DFT-r2SCAN gives dicalcium diarsenate (Ca2As2O7) [P-1, triclinic] an electron DOS mass mde of 0.49 m_0, a NC (300 K) of 8.6e+18 cm⁻³, an energy of the next conduction band above the lowest one of 1.56 eV, a valence-band hole effective mass of 6.6 m_0, an effective hole mass for density of states calculations of 9.1 m_0 and a valence band effective density of states Nv at 300 K of 6.9e+20 cm⁻³. r²SCAN+rVV10 gives As5Se8 [F-43m, cubic] a number of 4s electrons per arsenic atom in filled states of 1.9, an occupied As 4s band center relative to the Fermi level of -10.94 eV, a number of 4p electrons per arsenic atom in filled states of 2.7, a number of 4p electrons per selenium atom in filled states of 4.3 and an occupied Se 4p band center relative to the Fermi level of -3.27 eV. DFT-r2SCAN gives Sr2Pd4Al3 [Cmce] a hyperbolic window width of 0.00 eV and a ⟨ε2^inter⟩ (800–2500 nm) of 43. r²SCAN+rVV10 gives Ag2Ba8Ru [C2/m, monoclinic] a volume per atom of 48.4 Å³/atom. DFT-r2SCAN predicts that trimanganese silicide (Mn3Si) [Pmm2, orthorhombic] has a Si-site Vzz of 3.24 ×10²¹ V/m² and a Si quadrupolar asymmetry parameter ηQ of 0.12. DFT-r2SCAN gives UH2Te [Pmmn] an electron effective mass me* along the b direction of 3.4 m_0, an electron effective mass me* along the a direction of 6.9 m_0 and a me*[001] of 12 m_0. r²SCAN+rVV10 gives KBeInF4 [P21/m] an electron band mass of 0.37 m_0. DFT-r2SCAN predicts that TaVMn2Fe2Ge2 [P-4m2] has a density of states at the Fermi energy including spin-orbit interaction of 0.56 per eV per atom.